[HSE06 ΔSCF on r2SCAN+rVV10 geometries] α-cristobalite SiO2(101) with 4.9 single silanols per nm², surface O atom (bonded to H and Si, and to Zr of the adsorbate; level with the adsorbate-free surface's top heavy atom) beside the adsorbed product of the step Zr-O-H* + HfCl4 → Zr-O-HfCl3* + HCl (earlier: ZrCl4 binds at O-H and loses Cl as HCl, then H2O replaces the grafted group's Cl with OH, releasing HCl (three times)), coverage 0.61 per nm² (remark: its lab check passed, but had no case like this; the product may have lower forms): oxygen 1s ionisation energy referred to the adsorbate-free surface's vacuum level after calibration against a single measured line = 539.79 eV, oxygen 1s core-electron binding energy shift (ΔCEBE) from the same level in the substrate = 1.84 eV